DFT results

formula, space group, system, method, remark, result
GaInO4Zn, "P2/m, #10", "missing In atom (v(In)), with its cations ordered, in its lowest form at each charge", HSEsol, the supercell may bias an open shell's anisotropy; not checked against measurements, "lowest principal value of the elastic dipole (positive if it expands the crystal) (charge -2, Fermi level at the valence band top) -0.9 eV; middle principal value of the elastic dipole (positive if it expands the crystal) (charge -2, Fermi level at the valence band top) 3.0 eV; highest principal value of the elastic dipole (positive if it expands the crystal) (charge -2, Fermi level at the valence band top) 3.9 eV"
surface step CH2C(C)CH* + O* → CHC(C)CH* + OH* on the (111) face of molybdenum, -, -, RPBE//rev-vdW-DF2, -, activation barrier from the separately adsorbed reactants 1.33 eV
amorphous 3:1:1 indium-gallium-zinc oxide, -, "O atom (bonded to 4 In; to 3 In without the defect; 2.61 Å from the defect) at interstitial H (charge -1; as H on metal; nearest metals In at 1.8 Å, Ga at 1.9 Å, In at 2.8 Å, In at 3.0 Å and In at 3.2 Å)", HSE06 on r2SCAN geometries, such values missed their lab check; a learned potential made the glass; usually not the lowest form at this charge, quadrupole coupling C_Q of ¹⁷O -1.83 MHz
"aqueous conversion of [Al(C3H7NO2)(OH)(H2O)4]²⁺ (octahedral, singlet, ligand bound by 1 carboxyl O, protonated at amine N) to [Al(C3H6NO2)(H2O)4]²⁺ (octahedral, singlet, ligand bound by 1 amine N and 1 carboxyl O)", -, "balanced by liquid water; ligand, in any protonation state: L-alaninate", ωB97M-V/SMD//B3LYP-D4 with no outer waters, not checked against measurements, standard Gibbs energy change at 25 °C -3.6 kJ/mol
sublimation 1/2 Al2(NEt2)2(tBu)2Cl2(s) → AlC8ClH19N(g), -, "molecular crystal, space group P-1, 1 formula unit per primitive cell, hypothetical packing copied from the Ga analogue", rev-vdW-DF2, this method missed its lab check on differences between like compounds, change in zero-point energy on sublimation -7.2 kJ/mol
an isolated pair of neutral Kr and Tl atoms, -, "lowest electronic state found, head-on collision, by centre-of-mass energy", scalar-relativistic Hartree-Fock, not checked against measurements, distance of closest approach (at 300 eV) 0.972 Å; distance of closest approach (at 1000 eV) 0.719 Å; distance of closest approach (at 3000 eV) 0.522 Å
monoclinic HfO2, -, "F on the O site adjacent to F at an interstitial site (F(O)–F(i)), charge 0, on the O site with 3 Hf at 2.04 to 2.14 Å, atom: F with 1 F at 2.21 Å, 3 Hf at 2.24 to 2.47 Å and 7 O at 2.36 to 2.85 Å, part of the defect", r2SCAN ΔSCF, "such values missed their lab check, which had only other elements", core-level F 1s binding-energy shift (relative to F on O's site at charge +1) -1.81 eV; initial-state part of the F 1s shift (relative to F on O's site at charge +1) -1.63 eV; final-state (screening) part of the F 1s shift (relative to F on O's site at charge +1) -0.18 eV
single Mo atom adsorbed on the Cl-passivated Si(100)-2×1 surface with one Cl per dimer atom, -, including any reaction with the surface, HSE06+D3(BJ)//r2SCAN+rVV10, "the same calculation in r2SCAN+rVV10 missed its lab check; an atom lies within the surface; it reacts with the surface, and a lower structure may well be missing", binding energy against the free atom (positive if bound) 3.05 eV
"Co(CH2CHCH2) adsorbate on CoSi2(111), Si-terminated", -, -, rev-vdW-DF2, -, net Bader charge on the adsorbate -0.13 e; work function change on adsorption (one adsorbate per 1.12 nm²) -0.64 eV; highest harmonic wavenumber of the adsorbate 3113 cm-1
amorphous Ga2O3, -, "O atom (bonded to 3 Ga; 3.14 Å from the defect) at interstitial H (charge -1; as a hydroxyl; nearest metals Ga at 2.5 Å, Ga at 2.5 Å, Ga at 2.6 Å, Ga at 2.7 Å and Ga at 2.7 Å)", DFT-r2SCAN, "not checked against measurements; a learned potential made the glass; metals trap two of the electrons, and in HSE06 such forms are almost never as stable as charge +1; includes a lasting rearrangement of the glass; without the cell's charged background, about 0.2 eV higher per unit of positive charge; with the core hole its sign may differ", initial-state O 1s binding-energy shift (relative to its element's mean in the defect-free film) -0.11 eV; initial-state O 1s binding-energy shift (relative to the same atom without the defect) -0.35 eV
"freestanding (101)-oriented ZrO2 thin film 8 cation layers thick, cut from the ferroelectric orthorhombic Pca2_1 phase", -, "polar axis c, with 1 × (NH2⁻ added on the positive face and H⁺ added on the negative face) per 37 Å² cell", r2SCAN+rVV10, not checked against measurements, mean cation Bader charge in cation layer 7 (counted from the polarization's positive face) 2.68 e; mean cation Bader charge in cation layer 8 (counted from the polarization's positive face) 2.61 e
amorphous ternary oxide containing indium and gallium in a mole ratio of 1 to 5, -, "Ga atom (neighbours O at 1.86, 1.88, 1.94, 1.97 and 2.25 Å; nearest metal Ga at 3.02 Å; 4.72 Å from the defect) at an O vacancy (charge +1; the missing O was bonded to 1 In and 2 Ga; nearest metals Ga at 1.7 Å, In at 1.9 Å, Ga at 2.3 Å, Ga at 3.2 Å and Ga at 3.4 Å)", HSE06 on r2SCAN geometries, not checked against measurements; a learned potential made the glass; this method's Ga and In couplings were 30 to 70% too small in two measured radicals; the isotropic part lacks core polarization; this form is never the stable one in HSE06, isotropic ⁶⁹Ga hyperfine coupling 58.3 MHz; principal ⁶⁹Ga hyperfine value (smallest in size) 56.0 MHz; principal ⁶⁹Ga hyperfine value (middle in size) 56.2 MHz; principal ⁶⁹Ga hyperfine value (largest in size) 62.7 MHz
gaseous ZnCl(OCH2CF3)⁺, -, "doublet, cation of: chloro(2,2,2-trifluoroethoxo)zinc", ωB97X-D3(BJ), -, "Hirshfeld charge on the Zn atom 0.70 e; Hirshfeld charge on the Cl atom -0.17 e; Hirshfeld charge on the 2,2,2-trifluoroethoxo ligand 0.47 e; Hirshfeld spin population on the Zn atom 0.02; Hirshfeld spin population on the Cl atom 0.01; Hirshfeld spin population on the 2,2,2-trifluoroethoxo ligand 0.98"
O(2×2)/Ru(0001) surface with hcp-site O at 1/4 ML coverage, -, "F atom (bonded to C; one of 6 alike) of intact adsorbed hexafluoroacetylacetone (enol), coverage 0.99 per nm²", RPBE ΔSCF on r2SCAN+rVV10 geometries, not checked against measurements, "core-level F 1s binding-energy shift (relative to F bonded to C in gaseous Hhfac, 1.34 Å from its heavy neighbour, after adding the adsorbate-free surface's work function) -1.96 eV"
CH3NCCH adsorbed on Al-terminated RuAl(100), -, -, rev-vdW-DF2, this method missed its lab check, "formation energy (against CH4(g), NH3(g) and H2(g)) 3.43 eV"
amorphous In-Ga-Zn oxide (In:Ga:Zn = 2:2:1), -, "Zn atom (neighbours O at 1.94, 2.01, 2.06 and 2.13 Å; H at 1.91 Å; nearest metal Zn at 2.99 Å; 1.91 Å from the defect) at interstitial H (charge -1; as H on metal; nearest metals Zn at 1.9 Å, In at 1.9 Å, In at 2.1 Å, In at 3.2 Å and In at 3.3 Å)", DFT-r2SCAN, "such values missed their lab check; a learned potential made the glass; usually not the lowest form at this charge; the sign means little, as η is near 1", quadrupole coupling C_Q of ⁶⁷Zn -18.2 MHz; field-gradient asymmetry η 0.95
TiSi2, Fddd, "Cl trapped at a vacancy of Si, Cl next to 5 Ti and 9 Si, including the vacancy's formation, Cl taken from HCl with release of H2, removed Si referred to the pure element", r2SCAN+rVV10 on rescaled r2SCAN geometries, not checked against measurements, solution energy (without zero-point energy) 1.85 eV; solution energy (with zero-point energy from r2SCAN) 1.84 eV
the reaction Al(N(CH3)2)3I* → Al(N(CH3)2)2I* + N(CH3)2* on Al-terminated θ-CuAl2(001), -, -, optB88-vdW//rev-vdW-DF2, this method puts whole depositions too far uphill, reaction energy (each species adsorbed separately) -0.11 eV
aqueous-phase [Hg(OH)(H2O)3]+, -, "seesaw, singlet", B3LYP-D4/C-PCM with 12 explicit outer waters, -, mean bond length from Hg to hydroxide 2.035 Å; mean bond length from Hg to water 2.471 Å; mean number of hydrogen bonds donated to the outer waters 7; mean number of hydrogen bonds accepted from the outer waters 3.5
gas-phase ligand exchange Ir(acac)(cod) + BH3 → IrH(cod) + BH2OC(CH3)(CHC(CH3)(O)), -, "acac: acetylacetonate, cod: 1,5-cyclooctadiene", ωB97M-V//ωB97X-D3(BJ), not checked against measurements, "transition-state enthalpy at 298 K (relative to the separated reactants, singlet path, step 2 of 2) -43.5 kJ/mol"
rock-salt MgO with 2 Ca for Mg in 16 formula units, -, "one quasi-random cell, stress-free, space group Fmmm, pseudocubic axes a ≤ b ≤ c, single domain at 0 K and fixed strain", r2SCAN+rVV10 with PBEsol's Born charges and ε∞, "this method missed its lab check; r2SCAN+rVV10 misses the rise in permittivity seen in real (Be,Mg)O films", mean static permittivity 11.5; static permittivity along a 11.4; static permittivity along b 11.4; static permittivity along c 11.6
reaction Ir(MeCp)(cod)* + O* → Ir(cyclo[CCH2CH2CHCHCH2CH2CH])(MeCp)* + OH* on Ir(211), -, "cod: 1,5-cyclooctadiene", rev-vdW-DF2, this method puts whole depositions too far uphill, reaction energy (each species adsorbed separately) -1.15 eV
activated complex for oxygen diffusion into the aluminum-terminated (110) face of Al3Ti, -, "1.4 O atoms/nm², between its most stable site on the surface and that up to 2.15 Å deep", rev-vdW-DF2, -, height of O above the clean surface's top atoms -1.80 Å; distance from O to the nearest Al 1.83 Å; distance from O to the nearest Ti 2.01 Å; Bader charge of O -1.71 e
gas-phase dissociation HfCp(NH2)2 → Hf(NH2)2 + Cp, -, -, PBE0-D3(BJ)//ωB97X-D3(BJ), not checked against measurements; the spin-orbit correction may lower a closed shell slightly too much, bond dissociation energy at 0 K 4.36 eV
"SiOCH, modeled as methylated amorphous SiO2 with 2.8 Si-CH3 and 1.4 OH per nm²", -, "pyrrole adsorbed, 1.45 nm² cell", r2SCAN+rVV10, one patch of a glass that a learned potential made; the slab may have a lower form, "change in the cell's dipole moment on adsorption (positive if its positive end points outward) -0.04 e Å; zero-point correction to the adsorption energy 0.04 eV; harmonic entropy of adsorption (250 °C, 1 bar) -151 J/(mol K)"
vapor-phase abstraction reaction of PtCl2(CO)2 with hydrogen atoms producing PtCl(CO)2 and HCl, -, -, ωB97M-V//ωB97X-D3(BJ), -, Eckart tunneling factor at the highest transition state (100 °C) 1; Eckart tunneling factor at the highest transition state (200 °C) 1; Eckart tunneling factor at the highest transition state (300 °C) 1; Eckart tunneling factor at the highest transition state (400 °C) 1
[Al(H2O)6]³⁺(aq), -, "octahedral, singlet", ωB97M-V/SMD//B3LYP-D4 with 12 explicit outer waters, -, mean total intrinsic atomic orbital charge on the outer waters 1.05 e
CuInP2S6-type monolayer of CuInP2S6 in its polar form, -, "the polar form is taken with its dipole pointing up, in an applied vertical field D/ε0, positive upward, atoms held fixed, steps are vacuum above minus below, without the applied field's own drop", DFT-PBEsol, not checked against measurements, electrostatic potential step at 2 V/nm 1449.4 mV
interstitial C in the W(110) subsurface, -, "1.8 C atoms/nm², most stable site up to 2.15 Å deep", BEEF-vdW on rescaled rev-vdW-DF2 geometries, the same calculation in rev-vdW-DF2 missed its lab check on pure metals, "absorption energy (C taken from gaseous CH4 minus 2 H2, negative if exothermic) 2.22 eV; energy relative to C on the surface 1.33 eV"
α-Al2O3, R-3c, "interstitial Cu, charge +1, atom: O with 4 Al at 1.88 to 2.05 Å and 1 Cu at 2.06 Å, 2.1 Å from the defect", DFT-r2SCAN, -, Bader charge of O (ground state) -1.64 e; change in the Bader charge of O (from the perfect crystal) 0.04 e
the gas-phase dissociation iPr⁺ → C3H6 + H⁺, -, parent molecule: isopropyl radical, ωB97M-V//ωB97X-D3(BJ), not checked against measurements, dissociation energy at 0 K 7.75 eV
neutral Pd atom interacting with a neutral Au atom in vacuum, -, "lowest electronic state found, head-on collision, by centre-of-mass energy", scalar-relativistic LDA, not checked against measurements, distance of closest approach (at 1 eV) 1.922 Å; distance of closest approach (at 3 eV) 1.846 Å; distance of closest approach (at 10 eV) 1.689 Å; distance of closest approach (at 30 eV) 1.487 Å; distance of closest approach (at 100 eV) 1.227 Å; distance of closest approach (at 300 eV) 0.982 Å